DFT results

amorphous InGaZnO₄ with a low mass density of 5.24 g cm⁻³, O atom (bonded to 2 In, 1 Ga and 1 Zn at 1.98 to 2.13 Å), pristine, quenched model 2; r2SCAN (remark: such values missed their lab check; a learned potential made the glass); C_Q (e²qQ/h) of ¹⁷O -2.35 MHz; asymmetry η_Q of the quadrupole coupling tensor 0.38